Simulation summary

1. Sc3GeTe (P4/nmm): r2SCAN meta-GGA net magnetic moment 0.00 μB per atom